DFT results

compound & symmetry & system & theory & remark & result \\
\hline
In$_3$Ga$_3$AsSb$_5$ & #156 & neutral missing indium atom (V$_\text{In}$) (site 1 of 3), 36 atoms/cell & r2SCAN & doubtful: the moment doesn't fit the electron count, so bands are partly filled on this k-mesh & total magnetization of the cell 0.778 μ_B; maximum site-projected spin moment 0.165 μ_B \\
Ga$_7$P$_4$As$_2$Sb & #8 & neutral missing gallium atom (V$_\text{Ga}$) (site 7 of 7), 42 atoms/cell & r2SCAN & doubtful: the moment doesn't fit the electron count, so bands are partly filled on this k-mesh & total magnetization of the cell 1.627 μ_B; maximum site-projected spin moment 0.260 μ_B \\
antifluorite Mg2Ge & Fm-3m & Hf substituting for Mg, 1 in 16 & AM05 & doubtful & total magnetization of the cell 0.005 μ_B \\
ThFeH$_6$ & #166 & lutetium replacing thorium (Lu$_\text{Th}$), 1 in every 4 substituted & r2SCAN & - & total magnetization of the cell 1 μ_B; maximum site-projected spin moment 0.433 μ_B \\
Zr$_2$Ir$_2$CoNiAl$_2$ & #115 & neutral missing zirconium atom (V$_\text{Zr}$), 32 atoms/cell & PBEsol & doubtful & total magnetization of the cell 2.703 μ_B \\
Ga$_3$Se$_2$S & #156 & bismuth replacing sulfur (Bi$_\text{S}$) (site 2 of 2), 1 in every 6 substituted & vdW-DF2 & doubtful & total magnetization of the cell 0.244 μ_B; maximum site-projected spin moment 0.036 μ_B \\
CsK$_2$Br$_3$ & #164 & sulfur replacing bromine (S$_\text{Br}$) (next to 6 K), 1 in every 12 substituted & r2SCAN & - & total magnetization of the cell 1 μ_B; maximum site-projected spin moment 0.866 μ_B \\
NaCaYF6 & P3 & neutral F vacancy (next to 1 Ca, 8 F, 1 Na and 2 Y), 27-atom cell & PBEsol & - & total magnetization of the cell 1 μ_B; maximum site-projected spin moment 0.058 μ_B \\
Ca$_2$LaTaN$_4$ & #31 & silicon replacing nitrogen (Si$_\text{N}$) (site 3 of 3), 1 in every 16 substituted & PBEsol & - & total magnetization of the cell 1 μ_B; maximum site-projected spin moment 0.257 μ_B \\
rock-salt SnSe & Fm-3m & neutral Sn-on-Se antisite, 32-atom cell & r2SCAN & - & total magnetization of the cell 0.086 μ_B; maximum site-projected spin moment 0.010 μ_B \\
MgTa3Fe8 & P3m1 & neutral Fe vacancy (site 2 of 4), 36-atom cell & PBEsol & doubtful: the cells may be in different spin or electronic states, so their differences needn't come from the stated change & total magnetization of the cell 19.85 μ_B \\
BaH$_2$At & #8 & neutral astatine self-interstitial (At$_\text{i}$), 32 atoms/cell & LDA & doubtful: the cell, or its vacuum, may be too small for this result & total magnetization of the cell 0.157 μ_B; maximum site-projected spin moment 0.046 μ_B \\
CaHfV$_2$O$_8$ & #119 & neutral missing vanadium atom (Va$_\text{V}$) (site 1 of 2), 36 atoms/cell & optB88-vdW & - & total magnetization of the cell 3 μ_B; maximum site-projected spin moment 0.901 μ_B \\
RbGd$_2$CuS$_4$ & #63 & bromine replacing sulfur (Br$_\text{S}$) (next to 2 Cu), 1 in every 16 substituted & r2SCAN & doubtful & total magnetization of the cell 56.33 μ_B; maximum site-projected spin moment 7.014 μ_B \\
YMnRuC$_2$ & #119 & neutral missing ruthenium atom (V$_\text{Ru}$), 25 atoms/cell & HSE06 & doubtful & total magnetization of the cell 9.197 μ_B \\
HfTi2SiO8 & P2 & neutral Ti vacancy (site 1 of 2), 24-atom cell & r2SCAN & - & total magnetization of the cell 4 μ_B; maximum site-projected spin moment 0.726 μ_B \\
Sc3Al3N2O6 & C2/m & neutral N vacancy, 28-atom cell & AM05 & doubtful: the moment doesn't fit the electron count, so bands are partly filled on this k-mesh & total magnetization of the cell 0.564 μ_B; maximum site-projected spin moment 0.094 μ_B \\
Al5As4Sb & Cm & neutral Sb vacancy, 50-atom cell & TASK & - & total magnetization of the cell 0.996 μ_B; maximum site-projected spin moment 0.093 μ_B \\
cubic CaSiO3 perovskite & Pm-3m & Re substituting for Ca, 1 in 7 & HSE06 & - & total magnetization of the cell 5 μ_B; maximum site-projected spin moment 4.489 μ_B \\
calcium titanate-type MgAl$_2$O$_4$ & - & vanadium replacing aluminum, 1 in every 12 substituted & Hartree-Fock & - & total magnetization of the cell 2 μ_B; maximum site-projected spin moment 1.707 μ_B \\
monoclinic InVO4 & C2/m & Ag substituting for In (site 2 of 2), 1 in 4 & PBEsol+U & - & total magnetization of the cell 1.999 μ_B; maximum site-projected spin moment 0.697 μ_B \\
InGa$_3$Al$_2$As$_6$ & #1 & neutral missing arsenic atom (V$_\text{As}$) (site 6 of 6), 24 atoms/cell & LDA & doubtful & total magnetization of the cell 0.000 μ_B; maximum site-projected spin moment 0.000 μ_B \\
ilmenite-type MgSiO$_3$ & - & rhenium replacing silicon (Re$_\text{Si}$), 1 in every 8 substituted & optB86b-vdW & - & total magnetization of the cell 3 μ_B; maximum site-projected spin moment 2.356 μ_B \\
Rb$_2$RhF$_6$ & #164 & neutral missing rubidium atom (V$_\text{Rb}$), 27 atoms/cell & vdW-DF2 & - & total magnetization of the cell 4 μ_B; maximum site-projected spin moment 0.864 μ_B \\
Rb3NaBe2F8 & P-3m1 & neutral F vacancy (5-fold site), 28-atom cell & r²SCAN+D4 & - & total magnetization of the cell 1 μ_B; maximum site-projected spin moment 0.051 μ_B \\
CoNi$_2$AgAl$_4$ & #123 & neutral missing cobalt atom (V$_\text{Co}$), 32 atoms/cell & r2SCAN & doubtful & total magnetization of the cell 3.579 μ_B \\
Ba$_2$Lu$_2$O$_5$ & #46 & nitrogen replacing oxygen (N$_\text{O}$) (site 1 of 3), 1 in every 20 substituted & PBEsol & doubtful: it relaxed to a cell whose proportions differ from the given one's by over 8% & total magnetization of the cell 0.795 μ_B; maximum site-projected spin moment 0.423 μ_B \\
SrSbO$_2$Cl & #63 & neutral antimony antisite on the strontium site (Sb$_\text{Sr}$), 30 atoms/cell & LDA & - & total magnetization of the cell 0.999 μ_B; maximum site-projected spin moment 0.132 μ_B \\
15R-SiC & - & niobium replacing silicon (Nb$_\text{Si}$) (site 2 of 5), 1 in every 20 substituted & PBEsol & doubtful: the moment doesn't fit the electron count, so bands are partly filled on this k-mesh & total magnetization of the cell 0.837 μ_B; maximum site-projected spin moment 0.322 μ_B \\
double perovskite MgLa$_2$GeO$_6$ & - & potassium replacing lanthanum (K$_\text{La}$), 1 in every 6 substituted & PBEsol & - & total magnetization of the cell 1.996 μ_B; maximum site-projected spin moment 0.273 μ_B \\
InWO$_4$F & #12 & neutral missing tungsten atom (V$_\text{W}$), 42 atoms/cell & mBEEF & - & total magnetization of the cell 4 μ_B; maximum site-projected spin moment 1.364 μ_B \\
In$_5$NP$_4$ & #82 & neutral missing indium atom (V$_\text{In}$) (next to 1 N), 30 atoms/cell & N12 & doubtful & total magnetization of the cell 0.000 μ_B; maximum site-projected spin moment 0.000 μ_B \\